Computed values

Compound	System	Functional	Remark	Result
elementary step Al(CH$_3$)Cl$_2$* + * → Al(CH$_3$)Cl* + Cl* on Rh(111)	-	rev-vdW-DF2	-	r(Al···Cl) of the scissile bond in the transition structure 2.49 Å; magnitude of the imaginary vibrational wavenumber at the saddle point, slab kept rigid 64 cm⁻¹; q$_{ads}$(TS), net Bader charge 0.27 e; ZPE correction to E$_a$,fwd -0.01 eV
the reaction AlHCl* → AlH* + Cl* on Al/Sc-terminated Al3Sc(111)	-	rev-vdW-DF2	-	r(Al···Cl) of the scissile bond in the transition structure 3.15 Å; magnitude of the imaginary vibrational wavenumber at the saddle point, slab kept rigid 48 cm⁻¹; ZPE correction to E$_a$,fwd -0.04 eV
elementary step AlHCl$_2$* + * → AlHCl* + Cl* on Cu(111)	-	rev-vdW-DF2	-	r(Al···Cl) of the scissile bond in the transition structure 3.35 Å; magnitude of the imaginary vibrational wavenumber at the saddle point, slab kept rigid 44 cm⁻¹; q$_{ads}$(TS), net Bader charge 0.05 e; ZPE correction to E$_a$,fwd -0.02 eV
surface reaction AlHCl_ads → AlH_ads + Cl_ads on NiAl(110), Al/Ni termination	-	rev-vdW-DF2	the saddle has no imaginary mode on a rigid slab	r(Al···Cl) of the scissile bond in the transition structure 3.42 Å; q$_{ads}$(TS), net Bader charge 0.13 e; ZPE correction to E$_a$,fwd -0.02 eV
Al(Me-amd)Cl* → Al(Me-amd)* + Cl* on the Al/Rh-terminated RhAl(110) surface	Me-amd: N,N'-dimethylacetamidinate	rev-vdW-DF2	-	r(Al···Cl) of the scissile bond in the transition structure 2.77 Å; magnitude of the imaginary vibrational wavenumber at the saddle point, slab kept rigid 61 cm⁻¹; q$_{ads}$(TS), net Bader charge 0.38 e; ZPE correction to E$_a$,fwd -0.04 eV
the reaction Al(CH3)Cl* → Al(CH3)* + Cl* on Co(0001)	-	rev-vdW-DF2	-	r(Al···Cl) of the scissile bond in the transition structure 2.39 Å; magnitude of the imaginary vibrational wavenumber at the saddle point, slab kept rigid 5 cm⁻¹; q$_{ads}$(TS), net Bader charge 0.49 e; ZPE correction to E$_a$,fwd 0.00 eV
transfer of a single chlorine atom from adsorbed Al(CH$_3$CH(CH$_2$)CH$_3$)Cl$_2$ to the aluminum-terminated RuAl(100) surface leaving adsorbed Al(CH$_3$CH(CH$_2$)CH$_3$)Cl	-	rev-vdW-DF2	-	r(Al···Cl) of the scissile bond in the transition structure 3.85 Å; magnitude of the imaginary vibrational wavenumber at the saddle point, slab kept rigid 15 cm⁻¹; q$_{ads}$(TS), net Bader charge -0.53 e; ZPE correction to E$_a$,fwd -0.01 eV
AlCl3* → AlCl2* + Cl* on W(110)	-	rev-vdW-DF2	it probably has a faster way to split	r(Al···Cl) of the scissile bond in the transition structure 2.57 Å; magnitude of the imaginary vibrational wavenumber at the saddle point, slab kept rigid 21 cm⁻¹; q$_{ads}$(TS), net Bader charge -0.50 e; ZPE correction to E$_a$,fwd -0.02 eV
Al(CH$_3$)$_2$Cl(ads) → Al(CH$_3$)$_2$(ads) + Cl(ads) on Al-terminated θ-phase CuAl$_2$(001)	-	rev-vdW-DF2	-	r(Al···Cl) of the scissile bond in the transition structure 3.04 Å; magnitude of the imaginary vibrational wavenumber at the saddle point, slab kept rigid 82 cm⁻¹; q$_{ads}$(TS), net Bader charge -1.23 e; ZPE correction to E$_a$,fwd -0.02 eV
the reaction Al(CH3)ClI* → Al(CH3)I* + Cl* on Al-terminated Al3Ti(110)	-	rev-vdW-DF2	-	r(Al···Cl) of the scissile bond in the transition structure 3.37 Å; magnitude of the imaginary vibrational wavenumber at the saddle point, slab kept rigid 59 cm⁻¹; q$_{ads}$(TS), net Bader charge -1.27 e; ZPE correction to E$_a$,fwd -0.01 eV
dissociation of adsorbed Al(CH$_3$)$_2$BrCl into Al(CH$_3$)$_2$Br* and Cl* on Al-terminated Al$_3$Ta(110)	-	rev-vdW-DF2	an earlier saddle may be higher	r(Al···Cl) of the scissile bond in the transition structure 3.96 Å; magnitude of the imaginary vibrational wavenumber at the saddle point, slab kept rigid 22 cm⁻¹; q$_{ads}$(TS), net Bader charge -1.06 e; ZPE correction to E$_a$,fwd -0.02 eV
the reaction Al(Me-amd)Cl* → Al(Me-amd)* + Cl* on Al/Ir-terminated IrAl(110)	Me-amd: N,N'-dimethylacetamidinate	rev-vdW-DF2	-	r(Al···Cl) of the scissile bond in the transition structure 2.69 Å; magnitude of the imaginary vibrational wavenumber at the saddle point, slab kept rigid 95 cm⁻¹; q$_{ads}$(TS), net Bader charge 0.57 e; ZPE correction to E$_a$,fwd -0.06 eV
the reaction Al(CH3CH(CH3)O)Cl* → Al(CH3CH(CH3)O)* + Cl* on Al-terminated γ-TiAl(110)	-	rev-vdW-DF2	-	r(Al···Cl) of the scissile bond in the transition structure 3.39 Å; magnitude of the imaginary vibrational wavenumber at the saddle point, slab kept rigid 44 cm⁻¹; q$_{ads}$(TS), net Bader charge -0.98 e; ZPE correction to E$_a$,fwd -0.02 eV
elementary step AlHCl* + * → AlH* + Cl* on Ni(111)	-	rev-vdW-DF2	-	r(Al···Cl) of the scissile bond in the transition structure 2.45 Å; magnitude of the imaginary vibrational wavenumber at the saddle point, slab kept rigid 56 cm⁻¹; q$_{ads}$(TS), net Bader charge 0.62 e; ZPE correction to E$_a$,fwd -0.01 eV
surface reaction Al(CH$_3$)$_3$Cl_ads → Al(CH$_3$)$_3$_ads + Cl_ads on CoAl(110), Al/Co termination	-	rev-vdW-DF2	the barrier may be too low, as DFT didn't follow the whole path	r(Al···Cl) of the scissile bond in the transition structure 2.83 Å; magnitude of the imaginary vibrational wavenumber at the saddle point, slab kept rigid 36 cm⁻¹; q$_{ads}$(TS), net Bader charge -0.64 e; ZPE correction to E$_a$,fwd -0.02 eV